Simulation summary

Calculations on the Pt_{Zn}⁰ defect (8-fold site) in Mg5PtZn4 (#123) (40-atom cell, from the pure elements) with rev-vdW-DF2 (remark: doubtful: it includes the strain energy of another functional's geometry) yield an energy of formation of -1.70 eV.